Within PET-OMat-S (machine-learned potential), Ga₄PBiSb₂ in P-42m is found to have a transverse wave speed cT in a polycrystalline solid of 2.252 km s⁻¹ and a ΘD (elastic) of 243.8 K.
Within DFT (LDA), the (100) surface of IrCu in C2/m (thickness t = 10.7 Å) is found to have a WF of 5.55 eV.
Within OFR2, Cu(Al) (site 1 of 2) in D022 TiAl₃ (1-in-27 replacement) is found to have a DOS within ~0.4 eV of EF of 0.525 states/eV per atom.
Within DFT-HSE06, ScNbCo₄ in F-43m is found to have a DOS within ~0.4 eV of EF of 0.720 states/eV per atom.
Cd(Sb) (9-fold site) in BaPd₆Sb₄ in P-6m2 (1-in-12 replacement) was studied in MACE-MPA-0 (machine-learned potential), where its energy of substitution equals 0.51 eV.
Within DFT-r2SCAN, P(O) (site 1 of 4) in La₃ScO₆ in Cmc2₁ (1-in-24 replacement) is found to have a calculated maximum gap around the Fermi energy of 2.456 eV and a calculated energy separation between the highest filled and lowest empty states of 0.589 eV.
Vac(Nb)⁰ in Nb₂CN in Cmc2₁ (supercell of 32 atoms) was studied in HSE12, where its DOS within ~0.4 eV of EF equals 0.309 states/eV per atom.
The (110) surface of Nb₅Mo₃ in P4/mmm (thickness t = 6.8 Å) was studied in r2SCAN+D3(BJ)-ATM, where its WF equals 4.58 eV.
Vac(Co)⁰ (site 2 of 5) in FeCo₁₄Ge in P4/mmm (32-atom supercell, referenced to the pure elements) was studied in DFT-PBEsol, where its formation energy equals 2.05 eV.
Fe₂Co₃Pt₅ in P4/mmm was studied in EAM (force field) (remark: without LO-TO splitting), where its highest phonon wavenumber at q = 0 (without LO–TO splitting) equals 242 cm^-1.
A neutral Zn vacancy (4-fold site) in La2Cu4Zn3Ga in P-4m2 (30-atom cell) was studied in r2SCAN+SOC, where its DOS within ~0.4 eV of EF equals 0.623 states/eV per atom.
Within r2SCAN+rVV10, a neutral As-on-Cr antisite in CrAsTe in P213 (24-atom cell) is found to have a net spin magnetic moment per cell of 21 μ_B and a maximum local spin moment of 3.129 μ_B.
The (001) surface of NaHF₂ in Pnnm (thickness t = 10.3 Å) was studied in SevenNet-0 (machine-learned potential), where its surface energy σ equals 0.29 J/m2.
Within DFT-HSE06, Sc(Ca) in CaB₂S₄ in Cccm (1-in-6 replacement) is found to have a calculated maximum gap around the Fermi energy of 1.995 eV, a calculated energy separation between the highest filled and lowest empty states of 1.148 eV, a net spin magnetic moment per cell of 1 μ_B and a maximum local spin moment of 0.700 μ_B.
TiInNi₂O₆ in R3 was studied in DFT-PBEsol, where its net spin moment equals 0.30 Bohr magnetons per atom.
Within DFT-PBEsol, Mg(Zn)⁰ in Mg₂ScZn in P4mm (supercell of 32 atoms) is found to have a DOS within ~0.4 eV of EF of 0.687 states/eV per atom.
In the lab, HfSiO4 (hafnon (zircon structure), I41/amd) shows a formation enthalpy of -2050.6 kJ/mol (298 K, drop solution calorimetry). HfSiO4 in I41md was studied in DFT-PBEsol, where its heat of formation equals -3.07 eV atom⁻¹.
Within HISS, Krᵢ⁰ in Bi₂InSe₄I in C2/m (supercell of 24 atoms) is found to have a calculated maximum gap around the Fermi energy of 1.846 eV and a calculated energy separation between the highest filled and lowest empty states of 1.846 eV.
Within r2SCAN+rVV10, V₂Ti₂O₇ in P-1 is found to have a maximum local spin moment of 1.516 μ_B.
Within DFT-r2SCAN, the (100) surface of Ca₂Pd₆Sb in C2/m (thickness t = 9.5 Å) is found to have a surface energy σ of 1.17 J/m2.
Within r2SCAN+rVV10, TaNi in P4/nmm is found to have a calculated E_gap of 0.00 eV.
Within DFT-r2SCAN, P substituting for Ge in Si4C3Ge in Amm2 (1 in 4) is found to have a DOS within ~0.4 eV of EF of 0.084 states/eV per atom.
Within SG4, the (110) surface of NiAu₂Zn in P4mm (thickness t = 4.0 Å) (remark: doubtful: it includes the strain energy of another functional's geometry) is found to have a surface energy σ of 1.39 J/m2.
ScZrRuGa in P4mm was studied in DFT-r2SCAN, where its DOS within ~0.2 eV of EF equals 0.299 states/eV per atom and its mean Fermi speed equals 3.478 10⁵ m/s.